First-principles data

Mo [Im-3m], ordered alloy with Pb substituting for 1 of 16 Mo atoms, charge-neutral Mo15Pb cell with Pm-3m symmetry, uniaxial tensile loading along [100], all other stress components relaxed to zero | RPBE (remark: not checked against measurements; earlier instabilities weren't tested) | ideal tensile strength (first peak of the true stress) 18.8 GPa | engineering tensile strain at the peak stress 12.5 % | change in the ideal tensile strength from the pure host's -31.5 %
Cu [Fm-3m], ordered alloy with Os substituting for 1 of 16 Cu atoms, Cu15Os, no net charge, symmetry Im-3m, stretched along [110], other stresses zero | r²SCAN (remark: not checked against measurements; run without spin, though a magnetic state lies lower at the highest stress; earlier instabilities weren't tested) | ideal tensile strength (first peak of the true stress) 5.11 GPa | engineering tensile strain at the peak stress 6.7 % | change in the ideal tensile strength from the pure host's -5.9 %
CoAl [Pm-3m], uniaxial tension along [111] superimposed on a constant hydrostatic tensile stress of 2 GPa, other stress components relaxed, stress and strain relative to the hydrostatic state | RPBE (remark: not checked against measurements) | ideal tensile strength (first peak of the true stress) 24.5 GPa | engineering tensile strain at the peak stress 25 %
BeO [P63mc], wurtzite structure, in tension along [2-1-10], other stresses relaxed | PBEsol (remark: the same calculation in r2SCAN missed its lab check; in r2SCAN an instability sets in before the peak) | ideal tensile strength (first peak of the true stress) 44.1 GPa
IrSi [Pnma], MnP structure with b < a < c, under uniaxial tensile stress in the [001] direction | RPBE (remark: the same calculation in r2SCAN missed its lab check) | ideal tensile strength (first peak of the true stress) 23.3 GPa
Os [P6_3/mmc], under uniaxial tension along [10-10], all other stress components relaxed | PBEsol (remark: the same calculation in r2SCAN missed its lab check; in r2SCAN an instability sets in before the peak) | ideal tensile strength (first peak of the true stress) 54.0 GPa
RhAl [Pm-3m], under uniaxial tension along [110], all other stress components relaxed | PBEsol (remark: the same calculation in r2SCAN missed its lab check; in r2SCAN an instability sets in before the peak) | ideal tensile strength (first peak of the true stress) 33.8 GPa
PtSi [Pnma], MnP-type structure, axes b < a < c, in tension along [010], other stresses relaxed | r²SCAN (remark: this method missed its lab check; in r2SCAN the structure is unstable, or nearly so, even before it's strained; earlier instabilities weren't tested) | ideal tensile strength (first peak of the true stress) 19.4 GPa